DFT results

an α-In2Se3-type monolayer of In2S3, relaxed from a polar start, fourfold metal below and sixfold above; r2SCAN+rVV10 (remark: not checked against measurements; another form is lower than the polar one); min. In-S bond length (In CN 4): 2.38 angstrom; largest In–S interatomic distance for In with 4 neighbours: 2.51 angstrom; min. In-S bond length (In CN 6): 2.54 angstrom; largest In–S interatomic distance for In with 6 neighbours: 2.77 angstrom